Computed values

Crystal & Functional & Result \\
\hline
I4/mmm NbPd3(112)/Cmc21 Gd3GaO6(110) stack & r2SCAN+rVV10 & shortest distance across the interface 1.85 Å; interface dipole barrier 2.12 eV \\
Im-3m Na(110)/Pbca HfO2(011) stack & r2SCAN+rVV10 & shortest distance across the interface 2.23 Å; interface dipole barrier 0.13 eV \\
I4/mmm NbGa3(001)/P4/nmm WO3(001) stack & r2SCAN+rVV10 & shortest distance across the interface 1.99 Å; interface dipole barrier -1.50 eV \\
P-3m1 Sc2C(0001) on R-3m MgB9N(0001) & r2SCAN+rVV10 & shortest distance across the interface 2.55 Å; interface dipole barrier 0.20 eV \\
Fm-3m Ir(110) on I-43d Bi4Ge3O12(110) & r2SCAN+rVV10 & shortest distance across the interface 2.00 Å; interface dipole barrier 0.29 eV \\
P63/mmc Tl(0001)/R-3m LaSb5O12(10-11) stack & r2SCAN+rVV10 & shortest distance across the interface 2.37 Å; interface dipole barrier -1.05 eV \\
I4/mmm TiAl3(112)/Ia-3 Y2O3(110) stack & r2SCAN+rVV10 & shortest distance across the interface 1.85 Å; interface dipole barrier 2.20 eV \\
I-42d ZnSnP2(100) on P-4m2 AlInAs2(001) [zincblende (100)], fit 3 & r2SCAN+rVV10 & minimum film–substrate interatomic distance 2.39 Å \\
I4/mmm TiAl3(101)/I-42d CuInTe2(110) stack & r2SCAN+rVV10 & shortest distance across the interface 2.36 Å; interface dipole barrier 0.05 eV \\
Pm-3n Nb3Te(110)/I-42d CuInTe2(110) stack & r2SCAN+rVV10 & shortest distance across the interface 2.68 Å; interface dipole barrier -0.98 eV \\
Fm-3m YSe(100)/Fm-3m CrN(100) stack & r2SCAN+rVV10 & shortest distance across the interface 2.32 Å; interface dipole barrier -1.17 eV \\
Pmmn Cu3Al(100)/P-3m1 MgBe2N2(0001) stack & r2SCAN+rVV10 & shortest distance across the interface 2.04 Å; interface dipole barrier 1.42 eV \\
Cmcm ScGe2(010)/F-43m SiC(100) stack & r2SCAN+rVV10 & shortest distance across the interface 1.95 Å \\
Pnma PtSi(011)/Pmc21 InGaN2(110) [wurtzite (10-10)] stack & r2SCAN+rVV10 & shortest distance across the interface 1.76 Å; interface dipole barrier 0.96 eV \\
P63/mmc Zr(10-10) on I41/a SrAu2O4(100) & r2SCAN+rVV10 & shortest distance across the interface 1.97 Å; interface dipole barrier -0.98 eV \\
Fm-3m Co2FeAl(111)/P-3m1 La2O2S(0001) stack & r2SCAN+rVV10 & shortest distance across the interface 1.84 Å; interface dipole barrier 1.91 eV \\